compound, case, theory, remark, energy of the molecule beside the bond before it reacts (relative to the free gas and the empty glass) [eV]
GeSe₂ (amorphous), "reaction Se-Se + H2 → Se-H + H-Se of one molecule with one Se-Se bond, representative 2.34 Å Se–Se bond, attacked Se with 1 Se + 1 Ge neighbours, leaving Se with 1 Se + 1 Ge at 102° to the bond", r²SCAN on r²SCAN+rVV10 geometries, not checked against measurements; a learned potential made the glass, 0.21